{"formula": "GeSi2 (001) surface", "sg": "No. 15", "case": "slab thickness 12.9 Å, H-passivated", "xc": "BLYP", "remark": "doubtful: it includes the strain energy of another functional's geometry", "surface energy relative to the bulk and H2 molecules [J/m²]": 0.053}
{"formula": "4H-SiC (10-10) surface", "case": "slab thickness 8.0 Å, H-passivated", "xc": "BLYP", "remark": "doubtful: it includes the strain energy of another functional's geometry", "surface energy relative to the bulk and H2 molecules [J/m²]": -0.221}